DFT results

Q: What does r2SCAN on HSE06 geometries give for the magnesium–hydrogen complex (Mg_Si–H_i) in 4H-silicon carbide (4H polytype, charge +1, spin 1, on the quasi-cubic site of Si, about Cs symmetry, nucleus: Si with 4 C at 1.87 to 1.89 Å, 1.87 Å from the atom with the most spin, mean of 2 alike) (remark: the isotropic part lacks core polarization)?
A: The isotropic ²⁹Si hyperfine coupling a is 10.6 MHz and the axial ²⁹Si hyperfine coupling b (A∥ = a + 2b) is -0.69 MHz.